orthorhombic I (Cmce) was studied in r²SCAN0, where its theoretical smallest valence-to-conduction band separation at the same k-point equals 2.98 eV. Measurements on it find a band gap of 1.3 eV.
Within r²SCANh, monoclinic TlGaSe₂ (C2/c, No. 15) is found to have a theoretical smallest valence-to-conduction band separation at the same k-point of 2.28 eV.
Within r²SCAN+rVV10, corrected for spin-orbit coupling, rock-salt PbTe is found to have a theoretical smallest valence-to-conduction band separation at the same k-point of 0.09 eV. Experimentally, it has a smallest direct gap of 0.32 eV (rocksalt, 300 K, direct).
Within vdW-DF3-opt2, CrCl2 (Pnnm) is found to have a theoretical smallest valence-to-conduction band separation at the same k-point of 0.80 eV.